Simulation summary

We ran GGA-PBEsol on the (100) surface of LaAgOS [P4/nmm] (8.1 Å film) and found that its ionization energy is 4.05 eV. We ran PBE+D3(BJ) on a (11-20) slab of rhombohedral AgLaO2 [R-3m] (d_slab = 3.8 Å) and found that its ionization energy is 4.62 eV. When a (010) slab of orthorhombic NbTiO4 [Pnc2] (d_slab = 9.3 Å) is calculated with r²SCAN, the ionization energy is 4.65 eV. We ran rev-vdW-DF2 on a (11-20) slab of trigonal AlIn2P2As [P3m1] (d_slab = 4.2 Å) and found that its ionization energy is 5.65 eV. We ran LDA on a (010) slab of orthorhombic AlGa2PAs2 [Imm2] (d_slab = 18.0 Å) and found that its ionization energy is 5.24 eV. When a sheet of GeBiSbTe4 [R3m] (1 layer) is calculated with optB86b-vdW, the ionization energy is 5.15 eV. When a (010) slab of orthorhombic MgSiN2 (d_slab = 16.2 Å) is calculated with GGA-PBE, the ionization energy is 5.54 eV. We ran GGA-PBEsol on a (10-10) slab of hexagonal ZnS (d_slab = 9.8 Å) and found that its ionization energy is 5.96 eV. Measurements on ZnS (phase not stated) find an ionisation energy of 7.5 eV. When the (110) surface of chalcopyrite CuInS2 [I-42d] (7.9 Å film) is calculated with GGA-PBEsol, the ionization energy is 4.99 eV. Experimentally, CuInS2 (I-42d) has an ionisation energy of 5.05 eV. We ran HSEsol on a (11-20) slab of trigonal SnPb2S2Se [P3m1] (d_slab = 6.4 Å) and found that its ionization energy is 4.73 eV. When the (11-20) surface of Ga5P2As3 [R3m] (8.0 Å film) is calculated with GGA-PBE, the ionization energy is 5.12 eV. We ran r²SCAN on a 2D slab of CdI2-type HfSe2 (2 layers thick) and found that its ionization energy is 5.78 eV. When a (110) slab of 3C-SiC [F-43m] (9.3 Å film with H-terminated surfaces) is calculated with PBEsol+D3, the ionization energy is 5.12 eV. We ran PBE+D3 on a (11-20) slab of rhombohedral Al2NP [R3m] (d_slab = 8.6 Å) and found that its ionization energy is 5.01 eV. When a (110) slab of zincblende SiGe [F-43m] (15.7 Å film with H-terminated surfaces) is calculated with GGA-PBE, the ionization energy is 4.42 eV. We ran LDA on a (010) slab of monoclinic ZrHfO4 [P21/c] (d_slab = 4.8 Å) and found that its ionization energy is 7.75 eV. We ran LDA on a 2D slab of monoclinic Sn2HfSSe5 [Cm] (2 layers thick) (remark: doubtful) and found that its ionization energy is 5.87 eV. We ran r²SCAN+D3(BJ) on the (11-20) surface of CsBrF6 [R-3] (4.0 Å film) and found that its ionization energy is 8.30 eV. When a (0001) slab of low quartz (SiO2) (d_slab = 5.5 Å) is calculated with PW91, the ionization energy is 8.08 eV. Experimentally, SiO2 (amorphous) has an ionisation energy of 9.4 eV. When a 2D slab of monoclinic Sn2S3Se [Cm] (2 layers thick) is calculated with r²SCAN (remark: doubtful), the ionization energy is 6.44 eV. When the (11-20) surface of CuInSSe [P3m1] (4.0 Å film) is calculated with WC, the ionization energy is 5.19 eV. When the (100) surface of Nb2S5 [C2] (7.8 Å film) is calculated with HSE06+D3(BJ), the ionization energy is 6.95 eV. When a (10-10) slab of wurtzite GaAs (d_slab = 13.7 Å) is calculated with revPBE+D3(BJ), the ionization energy is 4.73 eV. Measurements on GaAs (F-43m) find an ionisation energy of 5.56 eV. We ran HSE06@PBE on a (010) slab of monoclinic Ga5As4Sb [Cm] (d_slab = 4.1 Å) and found that its ionization energy is 5.48 eV.